transition-state theory on ωB97M-V//r2SCAN+rVV10 (no better than guessing on published processes) run on amorphous Si3N4 with 4.3 NH2 and 4.3 NH per nm² versus amorphous SiO2 with 4.1 OH per nm², initial uptake of (benzene)(1,3-cyclohexadiene)ruthenium with no inhibitor, precursor at 10 Pa (remark: r2SCAN+rVV10 missed its lab check on sticking probabilities; first steps on ideal surfaces, not a film's selectivity; one patch of a glass that a learned potential made; the limits are for a further step that takes 1 s or no time; the slab has a lower form; this approach missed its lab check on selectivity; uptake on Si3N4 may be too low; uptake on SiO2 may be too low) finished: lower-bound log₁₀ uptake-rate ratio, Si₃N₄/SiO₂, at 150 °C = -19.4, lower-bound log₁₀ uptake-rate ratio, Si₃N₄/SiO₂, at 250 °C = -18.3, log10(r_Si₃N₄/r_SiO₂) upper bound (150 °C) = -15.9, log10(r_Si₃N₄/r_SiO₂) upper bound (250 °C) = -10.1